DFT results

| formula | symmetry | system | method | surface energy γ [J/m2] |
|---|---|---|---|---|
| NdNiGa2 | Cmmm | (010) surface, ending in Ga over Nd | r²SCAN | 1.6 |